Cs₅CuBi₂ (R-3m, #166), (11-20)-oriented surface, 9.7 Å film by DFT (PBEsol) → E_vac − E_CBM 2.22 eV
Ba₂CaPd₃O₆ (Fmmm, #69), Bi(Pd) (site 2 of 2), 1 in 6 by DFT (PBEsol) (remark: doubtful: the moment doesn't fit the electron count, so bands are partly filled on this k-mesh) → calculated widest DOS gap near the Fermi level E_F 0.442 eV, calculated energy of the lowest unoccupied state relative to the highest occupied state 0.000 eV
KYRuH₆ (F-43m, #216), Oᵢ⁰, 36-atom cell by GW (G₀W₀@r2SCAN) → calculated widest DOS gap near the Fermi level E_F 3.370 eV, calculated energy of the lowest unoccupied state relative to the highest occupied state 3.370 eV
La₂ZnO₄ (C2/m, #12), S(O) (site 4 of 4), 2.5% S by r2SCAN0+SOC → calculated widest DOS gap near the Fermi level E_F 5.245 eV, calculated energy of the lowest unoccupied state relative to the highest occupied state 5.245 eV
ZrIn2 (I41/amd), (001) surface, 13.6 Å film by DFT (LDA) (remark: doubtful: it includes the strain energy of another functional's geometry) → surface formation energy 1.32 J m-2
Cd₂Zn₃S₂Te₃ (Cm, #8), In(Cd) (next to 4 Te), 1 in 6 by DFT (r2SCAN) → cell parameter a 7.348 Å, unit-cell parameter b 4.244 Å, c 17.81 Å, average bond length at the dopant site (4 nearest neighbors) 2.854 Å, ΔV_atom/V_atom 0.885 %
In₄Ga₃Te₆Se (P-1, #2) by DFT (r2SCAN) → cell parameter a 4.307 Å, unit-cell parameter b 9.478 Å, c 10.43 Å
Fe₃InSn₂ (Cmmm, #65) by r2SCAN+rVV10 (remark: not the ground state) → near-Fermi-level density of states (DOS, window half-width ≈ 0.4 eV) 0.484 states/eV per atom, spin polarisation near the Fermi level -30.41 %, max. atomic spin moment m_s 2.495 μ_B
Pt2Se3Te, neutral Pt vacancy (next to 4 Se and 2 Te) in a sheet, 24-atom cell, from the pure elements by SevenNet-l3i5 (machine-learned potential) (remark: doubtful: it includes the strain energy of another functional's geometry) → ΔE_f 2.15 eV
Ti5NbCo4 (P4/mmm), (110) surface, 6.3 Å film by BEEF-vdW → near-Fermi-level density of states (DOS, window half-width ≈ 0.2 eV) 0.960 states/eV per atom, spin polarisation near the Fermi level 12.36 %, max. atomic spin moment m_s 0.588 μ_B
Zr₆MoAg (C2/m, #12), (100)-oriented surface, 4.7 Å film by DFT (PBEsol) → electron work function 3.94 eV
Ru2Co3, (001) film, about 13 Å thick ({110} on the underlying cubic axes), with Ir for the outermost Ru by vdW-DF-C09 → electron work function 4.78 eV